Simulation summary

the gas-phase dissociative electron attachment e⁻ + GaMe2(NEtMe) → GaMe2 + NEtMe⁻ by B2GP-PLYP-D3(BJ)//ωB97X-D3(BJ) (remark: not checked against measurements) => thermochemical threshold energy at 0 K 2.89 eV
a-Sc<sub>2</sub>O<sub>3</sub>, one H2O molecule, lowest-energy interstitial site of one cell, centre 1.94 Å from the nearest pristine host atom, shortest contact with the host H···O 1.34 Å, static configuration by r2SCAN+rVV10 (remark: a learned potential made the glass; for the intact gas, which may also react with the glass) => harmonic wavenumber of the guest with the glass held still (highest mode) 3500 cm-1, harmonic wavenumber of the guest with the glass held still (2nd highest mode) 1830 cm-1, harmonic wavenumber of the guest with the glass held still (3rd highest mode) 1390 cm-1, harmonic wavenumber of the guest with the glass held still (4th highest mode) 1330 cm-1, harmonic wavenumber of the guest with the glass held still (5th highest mode) 910 cm-1, harmonic wavenumber of the guest with the glass held still (6th highest mode) 740 cm-1
full-Heusler Ni2HfSn (Fm-3m), r2SCAN structure by HSE06 + Boltzmann transport with a constant mean free path (remark: not checked against measurements) => transverse orbital magnetoresistance Δρ/ρ (averaged over three axes, with field times mean free path at 100 T nm) 0.71 %, transverse orbital magnetoresistance Δρ/ρ (averaged over three axes, with field times mean free path at 1000 T nm) 44 %, longitudinal orbital magnetoresistance Δρ/ρ (averaged over three axes, with field times mean free path at 100 T nm) 0.15 %, longitudinal orbital magnetoresistance Δρ/ρ (averaged over three axes, with field times mean free path at 1000 T nm) 2.1 %
SiF<sub>4</sub> adsorbed on θ-TaN(0001) terminated by a complete layer of NH at the sites of the next N, 1.12 intact molecules per nm² by rev-vdW-DF2 (remark: not checked against measurements; an idealized termination) => adsorption energy (negative if bound) -0.19 eV
pristine W(110), reaction Hf(NEtMe)4 → Hf(NEtMe)3* + NEtMe* (Hf(NEtMe)4 = tetrakis(ethylmethylamido)hafnium) at a full inhibitor layer of trimethoxy(propyl)silane (bound by Si(nPr)(OMe)3 → SiC5H13O2* + CH2O* + ½ H2; 2.0 per nm²), 10 Pa gas pressure, 1.48 nm² cell by transition-state theory on optB88-vdW//r2SCAN+rVV10 (remark: not checked against measurements; from a constrained structure, not a true saddle; the final products' energy is unknown; the inhibitors move aside, over an unknown barrier; with estimated vibrations) => log10 of the net rate per site in s⁻¹, ignoring competing reactions (150 °C) -42.1, log10 of the net rate per site in s⁻¹, ignoring competing reactions (250 °C) -35.4, log10 of the net rate per site in s⁻¹, ignoring competing reactions (350 °C) -30.8
aluminium (Fm-3m, #225), under uniaxial tension along [100], all other stress components relaxed by r²SCAN (remark: past the first instability in r2SCAN) => strain energy (at 35% tensile strain) 348.7 meV/atom, strain energy (at 37.5% tensile strain) 382.6 meV/atom
H-transfer step from adsorbed BH<sub>2</sub> to the Ru(10-11) surface, BH<sub>2</sub>* → BH* + H* by RPBE//rev-vdW-DF2 (remark: not checked against measurements) => reaction energy (each species adsorbed separately) -0.42 eV
amorphous In-Ga-Zn oxide (In:Ga:Zn = 3:1:2), Ga atom (bonded to 4 O; 3.46 Å from the defect) at an O vacancy holding one H (charge +1; as H on metal; the missing O was bonded to 3 In; nearest metals In at 2.0 Å, In at 2.0 Å, In at 2.2 Å, Ga at 3.5 Å and Zn at 3.7 Å) by r²SCAN (remark: not checked against measurements; a learned potential made the glass; without the cell's charged background, about 0.2 eV higher per unit of positive charge; with the core hole its sign may differ) => initial-state Ga 1s binding-energy shift (relative to its element's mean in the defect-free film) 0.07 eV, initial-state Ga 1s binding-energy shift (relative to the same atom without the defect) 0.11 eV
the reaction AlI2* + NiCl2* → AlClI2* + NiCl* on Al/Ni-terminated NiAl(110) by harmonic transition-state theory on RPBE//rev-vdW-DF2 (remark: further bonds break past the saddle) => log10 of the forward rate constant in s⁻¹ (200 °C, per site at unit coverages) 7.0, log10 of the forward rate constant in s⁻¹ (300 °C, per site at unit coverages) 8.0, log10 of the forward rate constant in s⁻¹ (400 °C, per site at unit coverages) 8.6
amorphous SiO<sub>2</sub> with 4.1 OH per 100 Å² of surface, reaction O-[C3H9Si]* + Hf(MeCp)2Me2 → O-Hf(MeCp)2Me* + [C3H9Si]Me (Hf(MeCp)2Me2 = dimethylbis(methylcyclopentadienyl)hafnium) at a full inhibitor layer of (dimethylamino)trimethylsilane (bound by SiMe3(NMe2) + H* → SiC3H9* + C2H7N; 2.8 per nm²), 1.45 nm² supercell by HSE06-D3(BJ)//r2SCAN+rVV10 (remark: not checked against measurements; one patch of a glass that a learned potential made; the slab has a lower form) => reaction energy (from the separated reactants to the adsorbed products) -0.13 eV, reaction energy (from the separated reactants to the separated products) -0.73 eV
zinc-blende carborundum, point defect Mo<sub>Si</sub>, ground-state configuration in each charge state by HSE06 (remark: not checked against measurements) => change in formation energy at a hydrostatic volume change of -1.5% (charge +1, Fermi level at the valence band top) 130 meV, change in formation energy at a hydrostatic volume change of +1.5% (charge +1, Fermi level at the valence band top) -125 meV, change in formation energy at -2% biaxial strain in the (001) plane in the most favourable orientation (charge +1, Fermi level at the valence band top) 222 meV, change in formation energy at +2% biaxial strain in the (001) plane in the most favourable orientation (charge +1, Fermi level at the valence band top) -138 meV, change in formation energy at -1% strain under uniaxial stress along [110] in the most favourable orientation (charge +1, Fermi level at the valence band top) 106 meV, change in formation energy at +1% strain under uniaxial stress along [110] in the most favourable orientation (charge +1, Fermi level at the valence band top) -34 meV
low-density amorphous InGaZnO<sub>4</sub> (5.53 g/cm³), O atom (bonded to 1 In, 1 Ga and 1 Zn; to 1 In, 1 Ga and 2 Zn without the defect; 2.67 Å from the defect) at an O vacancy holding one H (charge +1; as H on metal; the missing O was bonded to 1 In and 2 Zn; nearest metals Zn at 1.5 Å, Zn at 1.6 Å, In at 2.5 Å, Ga at 2.9 Å and Zn at 3.4 Å) by LAK on r2SCAN geometries (remark: such values missed their lab check; a learned potential made the glass) => quadrupole coupling C_Q of ¹⁷O 3.48 MHz
a free-standing (100) film of 8 cation layers cut from polar orthorhombic (Pca21) ZrO2, polar axis c, with 2 H2O taken up on each face per 26 Å² cell by LDA on r2SCAN+rVV10 geometries (remark: not checked against measurements; sensitive to the arrangement of H) => magnitude of the difference between its faces' vacuum levels 0.00 eV
c-elemental silicon, Li<sub>i</sub>–V<sub>Si</sub>, charge +1, spin 1, about Cs symmetry, nucleus: Si with 4 Si at 2.35 to 2.36 Å, 3.65 Å from the atom with the most spin, mean of 2 alike by HSE06 => net spin on the atom (in its Voronoi cell) 0.033 electrons, net s spin on the atom (in its PAW sphere) 0.002 electrons, net p spin on the atom (in its PAW sphere) 0.013 electrons, net d spin on the atom (in its PAW sphere) 0.001 electrons
thermal ALD Ir on Ir(211) (metal precursor Ir(MeCp)(COD), reactant gas N<sub>2</sub>H<sub>4</sub>), doses: 10 Pa for 2 s then 100 Pa for 10 s, with 5 s purges, cod: 1,5-cyclooctadiene by a mean-field microkinetic model on RPBE//rev-vdW-DF2 (worse than guessing on published processes) (remark: this model missed its lab check; every site acts as a step edge in the model; the precursor already loosens a ligand as it lands; the model has no sink for the precursor's carbon, so any that stays limits growth; no growth of Ir, with solid C favoured; that may be false, as this functional puts deposition too far uphill) => net Ir growth per cycle (100 °C) 0.00 atoms/nm²
Si–O bond-breaking step in the wet etching of SiO<sub>2</sub> (modeled by the Si(OSiH<sub>3</sub>)F<sub>2</sub>-OSiH<sub>3</sub> cluster) by aqueous HO<sub>2</sub>⁻ with retention of the etchant's O–O bond, 3 additional explicit water molecules, 1 M etchant, associative mechanism by PBE0-D3(BJ)/SMD//B3LYP-D4 (remark: this method missed its lab check) => Gibbs energy barrier at 25 °C (largest rise from the reactants or any minimum reached first, even off the path) 67.7 kJ/mol, log10 of the Eyring rate per bond in s⁻¹ (25 °C, 1 mol/L of etchant) 0.9
hydrolytic cleavage in water of the silicon–bromine bond on a halogen-etched silicon surface modeled as a Si(SiH<sub>3</sub>)<sub>3</sub>–Br cluster, +3 explicit H2O, pure H2O, associative by ωB97M-V/C-PCM//B3LYP-D4 (remark: this method missed its lab check; no saddle was found, so a constrained structure stands in for it) => Gibbs energy of the first transition state relative to the separated reactants (Si-O forms, 25 °C) 27.6 kJ/mol
monoclinic hafnium(IV) oxide, point defect La<sub>Hf</sub>, charge 0, spin 1/2, about C1 symmetry, nucleus: O with 1 O at 2.10 Å and 4 Hf at 2.19 to 2.46 Å, 2.1 Å from the atom with the most spin by PBEsol on HSE06 geometries => isotropic ¹⁷O hyperfine coupling a -52.7 MHz, axial ¹⁷O hyperfine coupling b (A∥ = a + 2b) -61.4 MHz, quadrupole coupling eQVzz/h of ¹⁷O -5.63 MHz, net spin on the atom (in its Voronoi cell) 0.390 electrons
amorphous Al2O3 with 7.2 F per nm², reaction [C6H7N]* + MoO2Cl2 → [C6H7N]·MoO2Cl2 at a full inhibitor layer of aniline (bound by aniline → aniline*; 0.9 per nm²), 1.11 nm² cell, gas at 10 Pa by transition-state theory on r2SCAN+rVV10 (remark: not checked against measurements; one patch of a glass that a learned potential made; the slab has a lower form; with estimated vibrations) => log10 of the rate constant of desorption of the gaseous product in s⁻¹ (400 °C) 11.4, log10 of the reaction probability per collision (400 °C) -9.5
scandium trialuminide (Pm-3m, #221), I<sub>i</sub> migration, stable configuration: substitutional I on the Al sublattice plus the ejected Al atom by PBEsol + harmonic transition-state theory on rescaled r2SCAN geometries and vibrations (remark: not checked against measurements; the small cell strains the interstitial, raising its energy; the small cell strains the saddle, raising its energy; most of the impurity would be trapped at vacancies, so a measured diffusivity would be lower) => log10 of the diffusivity in m²/s (100 °C) -23.5, log10 of the diffusivity in m²/s (400 °C) -16.1, log10 of the diffusivity in m²/s (800 °C) -12.7, activation energy of diffusion (Arrhenius slope at 400 °C) 1.23 eV, log10 of the diffusion prefactor D0 in m²/s (400 °C) -6.9
molecular O<sub>2</sub> interstitial defect in amorphous InZnO (In/Zn = 1/2), at a site beside a void where it rests at charge 0 as a triplet O2 molecule, with O bonded to no metal, and O bonded to Zn at 2.34 Å, Zn at 2.44 Å, Fermi level at the conduction band minimum, against O2 gas by HSE06 (remark: a learned potential made the glass; not checked against measurements, and a related check on crystals missed; without dispersion; one site in one model; includes a lasting rearrangement of the glass) => formation energy (charge 0) 1.52 eV
Hf adatom on freestanding h-BN monolayer with a one-ring, six-atom pore, 6 rim atoms each bonded to one H, at the energy maximum along the penetration reaction coordinate by r2SCAN+rVV10 => shortest Hf-B distance 2.41 Å, deformation energy of the sheet 2.89 eV
the gas-phase reaction MoOCl4 + Si(OSiH3)3 → MoCl4 + Si(O)(OSiH3)3, second reactant: a molecular model of an E′ centre, which is a threefold Si with an unpaired electron; surface modeled: silica by ωB97X-D3(BJ) => Mo-O distance (reacting bond in the first reactant) 1.63 Å, Mo-O Mayer bond order (reacting bond in the first reactant) 2.14, Hirshfeld charge on the Mo in the first reactant 0.82 e
ligand exchange between Ga(CH<sub>3</sub>)<sub>3</sub> and SiH<sub>3</sub>N(CH<sub>3</sub>)<sub>2</sub> to give Ga(N(CH<sub>3</sub>)<sub>2</sub>)(CH<sub>3</sub>)<sub>2</sub> and SiH<sub>3</sub>CH<sub>3</sub> in the gas phase by transition-state theory with Eckart tunneling on PBE0-D3(BJ)//ωB97X-D3(BJ) (remark: not checked against measurements) => log10 of the rate constant in cm³ molecule⁻¹ s⁻¹ (100 °C, high-pressure limit) -23.5, log10 of the rate constant in cm³ molecule⁻¹ s⁻¹ (200 °C, high-pressure limit) -21.9, log10 of the rate constant in cm³ molecule⁻¹ s⁻¹ (300 °C, high-pressure limit) -20.9, log10 of the rate constant in cm³ molecule⁻¹ s⁻¹ (400 °C, high-pressure limit) -20.1
the reaction Pt(CH2CHCH2)(CH2CCH2)* → Pt(CH2CHCH2)* + CH2CCH2* on Pt(111) by harmonic transition-state theory on RPBE//rev-vdW-DF2 (remark: the saddle has no imaginary mode on a rigid slab) => log10 of the forward rate constant in s⁻¹ (200 °C) 8.6, log10 of the forward rate constant in s⁻¹ (300 °C) 9.4, log10 of the forward rate constant in s⁻¹ (400 °C) 9.9, log10 of the backward rate constant in s⁻¹ (300 °C, per site at unit coverages) 8.6
one Ne atom on free-standing pristine monolayer 1T-PtSe2 by r2SCAN+rVV10 (remark: r2SCAN+rVV10 missed its lab check on the few such cases measured) => adsorption energy (in its physisorption well, negative if bound) -0.050 eV
gaseous Zn(NH2)2, name: diamidozinc by CCSD(T)//ωB97X-D3(BJ) (remark: not checked against measurements) => vertical ionization energy 9.31 eV, adiabatic ionization energy 8.81 eV
the aqueous cleavage of the Si-O bond of Si(OSiH3)2(OCH3)-OSiH3 (a cluster model of SiO2) by F⁻, 3 further explicit waters, etchant at 1 mol/L, associative path by ωB97M-V/SMD//B3LYP-D4 (remark: this method missed its lab check; the change with temperature is unreliable) => Gibbs energy barrier at 80 °C (largest rise from the reactants or any minimum reached first) 90.8 kJ/mol, log10 of the Eyring rate per bond in s⁻¹ (80 °C, 1 mol/L of etchant) -0.6
aqueous [Ru(C6H4NO2)(H2O)4]²⁺, octahedral, doublet, ligand bound by 1 carboxyl O and 1 ring N; ligand, in any protonation state: picolinate by ωB97M-V/SMD//B3LYP-D4 with no outer waters => HOMO energy -10.054 eV, LUMO energy (may be a diffuse state) -1.448 eV, continuum solvation energy -952.4 kJ/mol, dipole moment (about the center of mass) 20.55 D
reaction [Zn(H<sub>2</sub>O)<sub>6</sub>]²⁺ + C<sub>2</sub>H<sub>3</sub>O<sub>3</sub>⁻ ⇌ [Zn(C<sub>2</sub>H<sub>3</sub>O<sub>3</sub>)(H<sub>2</sub>O)<sub>4</sub>]⁺ + 2 H<sub>2</sub>O in aqueous solution, ligand, in any protonation state: glycolate by ωB97M-V/SMD//B3LYP-D4 with 12 explicit outer waters (remark: this method missed its lab check; the method's mean absolute error on like measurements is 1.8 log units) => log10 of the binding constant at 25 °C 6.0, standard Gibbs energy of reaction at 25 °C -34.0 kJ/mol
missing O atom with S added, near the boundary of amorphous Al<sub>2</sub>O<sub>3</sub> on amorphous In<sub>3</sub>GaZn<sub>2</sub>O<sub>8</sub>, depth in a-In<sub>3</sub>GaZn<sub>2</sub>O<sub>8</sub> = 0.4 Å, relative to interface 1 by HISS (remark: one site in one model; a lower structure may be missing; not checked against measurements) => binding energy (positive if bound) relative to a free S atom (Fermi level at the CBM of amorphous In3GaZn2O8) 3.44 eV
amorphous In-Ga-Zn oxide (In:Ga:Zn = 1:1:4), Zn atom (neighbours O at 1.96, 1.97 and 2.08 Å; H at 1.65 Å; nearest metal Zn at 2.87 Å; 1.65 Å from the defect) at interstitial H (charge -1; as H on metal; nearest metals Zn at 1.7 Å, In at 2.0 Å, Zn at 2.4 Å, Zn at 3.1 Å and Ga at 3.3 Å) by r2SCAN ΔSCF (remark: not checked against measurements; a learned potential made the glass; usually not the lowest form at this charge; without the cell's charged background, about 0.2 eV higher per unit of positive charge) => core-level Zn 2p binding-energy shift (relative to its element's mean in the defect-free film) 0.24 eV